DFT results

HSE06 hybrid DFT gives the (001) surface of Cu4ZrS4 (I-42m) (5.3 Å film) a surface energy of 0.27 J/m^2.
mBEEF gives the (101̄1) face of KSnF₃ (potassium trifluorostannate(II)) (R3̄) (21.4 Å thick layer) (remark: doubtful: it includes the strain energy of another functional's geometry) a surface energy of 0.30 J/m^2.
HSE06 hybrid DFT gives the (0001) surface of Co3Si2 (P-3m1) (9.3 Å film) (remark: doubtful: it includes the strain energy of another functional's geometry) a surface energy of 2.22 J/m^2.
r2SCAN+SOC predicts that the (010) face of Y₆BiSe₅ (yttrium bismuth selenide) (C2/m) (18.4 Å thick layer) (remark: doubtful: it includes the strain energy of another functional's geometry) has a surface energy of 0.91 J/m^2.
DFT (PBEsol) gives the (100) face of Ca-Cu-Zn compound CaCu₄Zn₄ (I4/m) (8.2 Å thick layer) (remark: doubtful: the cells may differ in a second way, such as a distortion that only some of them made, so their differences needn't come from the stated change) a surface energy of 0.77 J/m^2.
DFT (PBEsol) predicts that the (001) surface of TaNO (C2/m) (12.8 Å film) has a surface energy of 1.26 J/m^2.
PET-OMat-S (machine-learned potential) predicts that the (11-20) surface of Cs4ZnAs2 (R-3m) (12.3 Å film) has a surface energy of 0.16 J/m^2.
DFT (PBEsol) gives the (112̄0) face of Sc₄InBiN₂ (scandium indium bismuth nitride) (P6̄m2) (8.2 Å thick layer) a surface energy of 1.38 J/m^2.
HSE12s gives the (101̄0) face of Au-Ag compound Au₂Ag₇ (P6̄2m) (20.6 Å thick layer) (remark: doubtful: it includes the strain energy of another functional's geometry) a surface energy of 0.73 J/m^2.
PET-OMAD-S (machine-learned potential) predicts that C₄Si₃W(010) (Cm) (6.2 Å thick layer) has a surface energy of 2.23 J/m^2.
DFT (PBEsol) predicts that orthorhombic nickel diselenide(001) (7.3 Å thick layer) has a surface energy of 0.58 J/m^2.
DFT (PBEsol) gives Br₂Li₄O(100) (I4/mmm) (7.8 Å thick layer) a surface energy of 0.38 J/m^2.